Computed values

PBEsol predicts that Ir2RhZn (I-4m2) has a mean density of states in a window of roughly ±0.2 eV centred on E_F of 0.624 states/eV per atom, an average band velocity magnitude at E_F of 4.140 10⁵ m/s, a VRH shear modulus G of 128.5 GPa, a VRH Young's modulus of 335.7 GPa, a C11 of 402.1 GPa and a C12 of 229.2 GPa.
SCAN gives hcp zirconium (+4.5% shear strain between [11-20] and [0001]) a mean density of states in a window of roughly ±0.2 eV centred on E_F of 0.950 states/eV per atom and an average band velocity magnitude at E_F of 3.359 10⁵ m/s.
TASK predicts that cubic Nb6WAl (Pm-3) has a mean density of states in a window of roughly ±0.2 eV centred on E_F of 0.699 states/eV per atom.
r2SCAN+SOC gives ScPtPd2 (P4/mmm) (at 10 GPa) a mean density of states in a window of roughly ±0.2 eV centred on E_F of 0.647 states/eV per atom and an average band velocity magnitude at E_F of 3.924 10⁵ m/s.
HISS predicts that MgTi2Cr (P4/mmm) (on the lattice of MgTi2Mo) has a mean density of states in a window of roughly ±0.2 eV centred on E_F of 0.265 states/eV per atom and an average band velocity magnitude at E_F of 2.066 10⁵ m/s.
PBEsol gives VAl3 (Pm-3m) (at 12 GPa) a mean density of states in a window of roughly ±0.2 eV centred on E_F of 0.691 states/eV per atom and an average band velocity magnitude at E_F of 4.080 10⁵ m/s.
mBEEF predicts that orthorhombic V5Ge (Cmmm) (at 5 GPa) has a mean density of states in a window of roughly ±0.2 eV centred on E_F of 0.841 states/eV per atom.
LDA predicts that trigonal NiWTe (P3m1) has a mean density of states in a window of roughly ±0.2 eV centred on E_F of 0.927 states/eV per atom and an average band velocity magnitude at E_F of 2.811 10⁵ m/s.
WC gives monoclinic AuAgIn2 (Pm) a mean density of states in a window of roughly ±0.2 eV centred on E_F of 0.302 states/eV per atom and an average band velocity magnitude at E_F of 10.72 10⁵ m/s.
PBEsol predicts that tetragonal scandium disilicide (I41/amd) has a mean density of states in a window of roughly ±0.2 eV centred on E_F of 0.401 states/eV per atom, a ħω_p (directional average) of 4.865 eV, a ħω_p,ab of 3.892 eV, a Drude ħω_p (c-axis component) of 6.381 eV, an orientation-averaged ρλ product of 13.84 10⁻¹⁶ Ω m² and a resistivity–mean free path product in the basal plane of 19.39 10⁻¹⁶ Ω m².
PBEsol predicts that tetragonal TaPt (P4/nmm) has a mean density of states in a window of roughly ±0.2 eV centred on E_F of 0.473 states/eV per atom, an average band velocity magnitude at E_F of 5.170 10⁵ m/s, a VRH shear modulus G of 88.96 GPa, a VRH Young's modulus of 239.0 GPa, a C11 of 313.3 GPa and a C12 of 262.7 GPa.
rVV10 predicts that tetragonal Zr2SiPTe2 (P-4m2) has a mean density of states in a window of roughly ±0.2 eV centred on E_F of 0.255 states/eV per atom, a VRH shear modulus G of 31.89 GPa, a VRH Young's modulus of 78.74 GPa, a C11 of 150.6 GPa, a C12 of 27.61 GPa and a C13 of 23.98 GPa.
LAK gives hexagonal Ti4ZnC2Sb (P-6m2) a mean density of states in a window of roughly ±0.2 eV centred on E_F of 0.456 states/eV per atom.
BEEF-vdW gives trigonal NbWSSe3 (P3m1) (+1.6% biaxial strain in the (0001) plane) a mean density of states in a window of roughly ±0.2 eV centred on E_F of 0.579 states/eV per atom, an energy relative to the unstrained structure of 6.213 meV atom⁻¹ and a mean in-plane stress (negative in compression) of 2.892 GPa.
HLE17 predicts that H-phase Ti2AlN (+1% uniaxial strain along [1-100]) has a mean density of states in a window of roughly ±0.2 eV centred on E_F of 0.525 states/eV per atom.
rMS-RPBEl predicts that cubic ScNbCo4 (F-43m) has a mean density of states in a window of roughly ±0.2 eV centred on E_F of 1.273 states/eV per atom.
WC predicts that tetragonal Mg2ScSn (P4/mmm) (at 6 GPa) has a mean density of states in a window of roughly ±0.2 eV centred on E_F of 0.362 states/eV per atom and an average band velocity magnitude at E_F of 6.439 10⁵ m/s.
LDA gives rhombohedral Hf3W2 (R-3m) (on the lattice of Ta3W2) a mean density of states in a window of roughly ±0.2 eV centred on E_F of 0.901 states/eV per atom.
LDA predicts that orthorhombic MoRh2 (Cmcm) has a mean density of states in a window of roughly ±0.2 eV centred on E_F of 0.715 states/eV per atom.
HISS+SOC predicts that orthorhombic Hf3BN2 (Immm) has a mean density of states in a window of roughly ±0.2 eV centred on E_F of 0.164 states/eV per atom.
SG4 predicts that Zn2Ge2Bi3As (C2) has a mean density of states in a window of roughly ±0.2 eV centred on E_F of 0.080 states/eV per atom.
r²SCAN gives Hf2Ti2CN3 (P3m1) a mean density of states in a window of roughly ±0.2 eV centred on E_F of 0.297 states/eV per atom.
r2SCAN+SOC predicts that tetragonal Ta5Rh (P4/mmm) (+2% biaxial strain in the (001) plane) has a mean density of states in a window of roughly ±0.2 eV centred on E_F of 0.808 states/eV per atom, an energy relative to the unstrained structure of 12.11 meV atom⁻¹ and a mean in-plane stress (negative in compression) of 5.444 GPa.
LDA gives ZrNiCuAl (F-43m) (-0.75% biaxial strain in the (001) plane) a mean density of states in a window of roughly ±0.2 eV centred on E_F of 0.450 states/eV per atom and an average band velocity magnitude at E_F of 3.772 10⁵ m/s.